Computed values

When SiSn (space group R3m) is calculated with DFT (r2SCAN), the volume per atom is 27.1 Å3/atom.

We ran DFT (PBE) on YTaO4 (space group I-4m2) and found that its lowest optical phonon frequency at Γ (imaginary shown as negative) is -56.76 cm⁻¹, its ε_∞ (isotropic average) is 4.455, its n_∞ (orientational average) is 2.111 and its Δn (n_e − n_o) is -0.117.

When B2 FeRh (space group Pm-3m) is calculated with DFT (PBEsol), the crystal density is 10.12 g/cm3, the average nearest-neighbor distance is 2.567 angstrom, the unit-cell edge length a is 2.964 angstrom and the mean Fe-site bond distance (CN = 8) is 2.567 angstrom. Measurements on it find a = 2.998 Å (cP2).

We ran revPBE on IrRu2 (space group I4/mcm) and found that its DOS near E_F (about ±0.4 eV) is 1.391 states/eV per atom.

When orthorhombic HfZrTi2Si4 (space group Pmmm, no. 47) (at a pressure of 10 GPa) is calculated with rSCAN, the computed band gap is 0.00 eV.

We ran rev-vdW-DF2 on orthorhombic HfTaN2 (space group Amm2, no. 38) and found that its DOS near E_F (about ±0.4 eV) is 0.318 states/eV per atom.

We ran HSEsol on orthorhombic MgCd2Se3 (space group Cmc21, no. 36) (in the unit cell of MgCd2S3) and found that its computed direct band gap is 2.494 eV.

When tetragonal Ge2Sn2SeTe3 (space group P4/mmm, no. 123) is calculated with DFT (LDA), the computed band gap is 0.00 eV.

When rhombohedral BiInSe2Te (space group R3m, no. 160) is calculated with PET-OMAD-S+D3(BJ) (machine-learned potential), the lowest optical phonon frequency at Γ (imaginary shown as negative) is 58.77 cm⁻¹.

When monoclinic ordered W0.5Mo0.5S2 (space group Pm, no. 6) (under biaxial strain of -0.5% in the (001) plane) is calculated with DFT (LDA), the directionally averaged hole effective mass (harmonic mean) is 0.667 m_e.

We ran GW (G0W0@LDA) on B1 barium sulfide (under biaxial strain of +0.5% in the (001) plane) and found that its computed direct band gap is 3.723 eV. Measurements on unstrained BaS (NaCl structure, Fm-3m) find a smallest direct gap of 3.94 eV (2 K, at X).

We ran SevenNet-0 (machine-learned potential) on rhombohedral SrCaPt3O8 (space group R3m, no. 160) and found that its lowest optical phonon frequency at Γ (imaginary shown as negative) is 70.81 cm⁻¹.

When ZnSiS3 (space group R3c) (+2% uniaxial strain along [0001], other dimensions held) is calculated with PBE+D3, the computed direct band gap is 0.302 eV.

When orthorhombic CrMnSe2 (space group Imm2, no. 44) is calculated with DFT (r2SCAN) (remark: doubtful: it includes the strain energy of another functional's geometry), the ΔH_f is -0.72 eV per atom.

We ran RPBE on Ag3Cu2NiSn2 (space group Amm2) (remark: doubtful: it includes the strain energy of another functional's geometry) and found that its ΔH_f is 0.12 eV per atom.

When monoclinic ordered Sn0.5Ge0.5O2 (space group P21/c, no. 14) (under biaxial strain of -0.8% in the (001) plane) is calculated with PET-MAD-S 1.6 (machine-learned potential), the ΔE vs. the undeformed cell is 1.853 meV atom⁻¹ and the average in-plane stress (tensile positive) is -3.874 GPa.